DFT results

formula; system; theory; mean oxygen-ruthenium bond length to the surface before the kick [angstrom]; pre-kick Bader charge of the kicked O [e]; mean Bader charge on the bonded Ru neighbors before the kick [e]
initially bare Ru(0001), then modified (added O: 11.9 per nm²); recoil ejection of O from the surface, kick along the outward normal to the O atom, which has 3 O-Ru bonds to the surface and is outermost, 0.76 nm² cell at 0 K; r²SCAN; 1.98; -0.74; 0.55